Calculated properties

We ran r2SCAN+rVV10 on Ti4CN (Imma) and found that its ratio of the second-greatest to the greatest of the three principal plasma energies is 0.97, its share of sunlight that a flat surface absorbs is 45 %, its transmittance of daylight through a film 10 nm thick is 28 %, its plasmonic quality −ε1/ε2 at 1064 nm is 0.14, its reflectance at 1064 nm is 62 % and its contrast of the reflectance between polarisations at 1064 nm is 4 points.
We ran HSE on ZnCdMg2O4 (I-42m) and found that its lattice thermal conductivity in its best direction at 300 K by the Boltzmann equation in HSE06 is 27.99 W/(m K) and its rise in the lattice thermal conductivity in HSE06 at 300 K with one isotope of each element is 5.9 %.
When CrNiTe4 (C2/m) is calculated with r²SCAN, the density is 6.65 g/cm³, the energy above competing phases is 35 meV/atom, the cohesive energy is 3.14 eV/atom and the states at Fermi level is 0.34 per eV per atom.
When TlCuHfS3 (Cmcm) is calculated with r2SCAN with the gap of HSE06, with independent particles, the film's extinction coefficient k at 193 nm is 1.71 and the film's refractive index n at 193 nm is 2.18.
We ran r²SCAN on Sc3Ge (Pm-3m) and found that its largest atomic moment is 0.64 μB, its magnetisation is 0.37 T, its size of the spin polarisation at Fermi level is 47 % and its lead of parallel spins over the best other order is 42 meV per magnetic atom.
When TiZr3Sr4O12 (P4/mmm) is calculated with HSE, the calculated band gap is 3.38 eV.
We ran r²SCAN on TlNi2Sc2 (P4/mbm) and found that its bulk modulus is 105 GPa.
When ZnCdGe2P4 (I-4) is calculated with Boltzmann equation in r2SCAN+rVV10, the share of the lattice thermal conductivity that is tunnelling between modes at 300 K by the Boltzmann equation in r2SCAN is 0.39 %, the ratio of the best direction's lattice thermal conductivity to the worst's at 300 K by the Boltzmann equation in r2SCAN is 1.04, the lattice thermal conductivity in its worst direction at 300 K by the Boltzmann equation in r2SCAN is 19.62 W/(m K), the mean width of the phonons, as a share of their frequency, at 300 K by the Boltzmann equation in r2SCAN is 0.63 %, the mean lattice thermal conductivity at 300 K by the Boltzmann equation in r2SCAN is 20.10 W/(m K) and the mean lattice thermal conductivity in r2SCAN with dispersion forces at 300 K in grains of 50 nm is 4.7 W/(m K).
When CdCu2SiSe2S2 (C2) is calculated with AMSET without the carriers' screening of phonons (r2SCAN's bands fitted to HSE06's, with spin-orbit coupling), the mobility of holes at 600 K by AMSET is 13 cm²/(V s), the peak power factor with holes at 600 K by AMSET is 21.7 μW/(cm K²), the Seebeck coefficient with 10¹⁹ holes per cm³ at 600 K by AMSET is 475 μV/K, the peak figure of merit with holes at 600 K for an assumed lattice is 0.67, the mobility of holes at 600 K by AMSET along the second-best axis is 13 cm²/(V s) and the rate at which polar phonons scatter holes in the pure crystal at 600 K is 136.5 per ps.
When InNi6Ta (P6_3/mmc) is calculated with r²SCAN, the net magnetic moment is 0.00 μB per atom.
We ran r2SCAN+rVV10 on CaTi4O9 (P4/n) and found that its net magnetic moment is 0.00 μB per atom.
When kesterite-type ZnAg2GeS4 is calculated with r2SCAN+rVV10, the lattice thermal conductivity along a at 300 K by the Boltzmann equation in r2SCAN is 0.74 W/(m K), the lattice thermal conductivity along b at 300 K by the Boltzmann equation in r2SCAN is 0.74 W/(m K), the lattice thermal conductivity along c at 300 K by the Boltzmann equation in r2SCAN is 0.58 W/(m K), the free path beyond which half of the heat is carried at 300 K by the Boltzmann equation in r2SCAN is 4.4 nm, the mean lattice thermal conductivity with one isotope of each element at 300 K by the Boltzmann equation in r2SCAN is 0.69 W/(m K) and the share of the heat-carrying phonons' scattering that is by four-phonon collisions at 300 K by the Boltzmann equation in r2SCAN is 33.2 %.